crystal & space group & system & method & remark & result \\
\hline
cubic BaSrZrSnO$_{6}$ & #216 & biaxially strained by -0.8% in the (001) plane & PBEsol & - & mean atomic volume 13.8 Å3/atom \\
orthorhombic WIrO$_{4}$ & #47 & - & PBE & - & calculated bandgap energy 0.00 eV \\
rhombohedral BaAl$_{2}$TiO$_{6}$ & #155 & - & r2SCAN & - & conduction-band effective mass 1.08 mₑ \\
hexagonal NbWS$_{2}$Se$_{2}$ & #187 & - & LDA & doubtful: it includes the strain energy of another functional's geometry & heat of formation -0.91 eV/atom \\